Computed values

SrAgO2 [C2/m] by GGA-PBEsol -> compression modulus 92 GPa
MnFe2PdNi2, (110)-cut slab, approximately 7 Å thick by GGA-PBEsol -> WF 4.58 eV
Nb5Mo4Co [P4/mmm], (110) surface, 6.8 Å film by r²SCAN -> magnetic moment per atom 0.14 μB/atom
LaHg2, (11-20)-cut slab, ca. 8 Å thick, outermost mercury exchanged for cadmium by r²SCAN -> average DOS within approximately ±0.2 eV of the Fermi level 0.803 states/eV per atom
CaAg5In [I-4m2], neutral He in an interstitial position, supercell of 28 atoms by r²SCAN+SOC -> average DOS within approximately ±0.4 eV of the Fermi level 0.346 states/eV per atom
YScSb(100) surface [P4/nmm], 10.7 Å thick layer by GGA-PBEsol -> surface energy 1.31 J/m2
Ni3GeSe4 [I-42m] by HSE -> average DOS within approximately ±0.4 eV of the Fermi level 0.564 states/eV per atom
NbVB [I4/mmm] by r²SCAN+D3(BJ) -> formation enthalpy -0.64 eV atom⁻¹
Cu3ZnAl2(001) surface [Imma], 12.5 Å thick layer by r²SCAN+rVV10 -> average DOS within approximately ±0.2 eV of the Fermi level 0.263 states/eV per atom
La2AgF8(010) surface [C2/m], 5.6 Å thick layer by HSE (remark: doubtful: it includes the strain energy of another functional's geometry) -> surface energy 0.38 J/m2
Zn2SeTe [Cm], (010) surface, 10.4 Å film by r²SCAN+D4 (remark: doubtful: it includes the strain energy of another functional's geometry) -> surface energy 0.43 J/m2
SrPt2SnAs(010) surface [P21/m], 8.9 Å thick layer by GGA-PBEsol -> average DOS within approximately ±0.2 eV of the Fermi level 0.508 states/eV per atom
Mg2AgGaSe4 [I-42m] by r²SCAN+rVV10 -> mean atomic volume 25.2 A^3/atom
La5Ru2Au [Fmmm] by GGA-PBEsol -> average DOS within approximately ±0.4 eV of the Fermi level 0.917 states/eV per atom
CrMn2Ni5 [I4/mmm] by MEAM (force field) -> elastic stiffness constant C44 87.11 GPa, highest Γ-point phonon frequency of the simulation cell 300.7 cm-1, ν (Hill average) 0.335, polycrystalline P-wave velocity 5.634 km/s, transverse elastic wave velocity in the polycrystal 2.809 km/s, Debye temperature ΘD from the average sound velocity 416.8 K
ordered Mg0.5Cd0.5Se [P-4m2] by DD-RSH-CAM -> calculated maximum gap around the Fermi energy 3.101 eV, calculated E_gap (HOMO-LUMO) 3.101 eV
CuAlSe2 [R3m] by r²SCAN+rVV10 -> average DOS within approximately ±0.2 eV of the Fermi level 0.057 states/eV per atom
Zr2Co2Al(010) surface [Immm], 15.6 Å thick layer by r²SCAN -> mean nearest-neighbor separation 2.445 angstrom, film thickness t from the outermost nuclear positions 14.76 angstrom, smallest interatomic separation 2.168 angstrom
MnS2 [P-3m1] by HSE -> average DOS within approximately ±0.2 eV of the Fermi level 0.098 states/eV per atom, spin polarisation in the vicinity of the Fermi level 99.99 %, maximum spin magnetic moment on a single atom 3.467 Bohr magnetons [observed: MnS2 (Pa-3): ordered moment = 5 μB (for Mn, 4.2 K)]
Ba2AuN2 [C2/c], (010) surface, 8.5 Å film by PET-OMat-S (machine-learned potential) -> surface energy 0.44 J/m2
MoP2 [Cmc21], As-on-P substitution (5-fold site), 12.5% As doping by PBEsol+DMFT -> max. long-lived d moment (PM state) 0.061 Bohr magnetons, maximum equal-time d-shell moment 1.711 Bohr magnetons
Ta2V3Sn [P63/mmc] by GGA-PBEsol -> formation enthalpy -0.08 eV atom⁻¹
Ru2Ni(001) surface [Cmcm], 8.4 Å thick layer by PET-OMat-S (machine-learned potential) -> surface energy 2.35 J/m2
Fe2PtNi(100) surface [I-4m2], 7.3 Å thick layer by GGA-PBEsol -> mean nearest-neighbor separation 2.461 angstrom, film thickness t from the outermost nuclear positions 5.459 angstrom, smallest interatomic separation 2.415 angstrom